| Formula | Space group | Case | Functional | Hole eff. mass (directional harmonic avg.) [mₑ] |
|---|---|---|---|---|
| HfTi3O8 | Cmmm | +3% biaxial strain in the (100) plane | optB88-vdW | 2.362 |